Within HSE, carbon substituting for oxygen (CO) in argutite (germanium oxide) (uncharged) is found to have a C–Ge interatomic distance (3 closest Ge neighbours) of 1.95 Å and a k$_{stretch}$(C–Ge) for the 3 nearest Ge atoms of 14.5 eV/Å².